Calculated properties

compound; method; result
isolated Ti adatom on monolayer-H-covered diamond(111), one H bonded to each top C atom; r2SCAN+rVV10; "shortest distance to an H atom at the most stable adsorption site 2.41 Å; vertical adatom height in the most favourable adsorption site, referenced to the clean surface's outermost atom 2.24 Å; net atomic charge from Bader analysis at the most stable site 0.10 e; Hirshfeld spin moment (absolute value) of the adsorbed atom at its global-minimum adsorption site 3.69 Bohr magnetons"
single Si adatom on Si(100)-(2×1), with one H on each dimer atom; r2SCAN+rVV10; "nearest-neighbor H distance at the saddle point of the minimum-barrier hop 1.49 Å; zTS − z_top(clean) for the lowest-barrier hop -0.47 Å; absolute Hirshfeld spin moment of the adatom at the saddle point of the easiest hop 0.00 Bohr magnetons"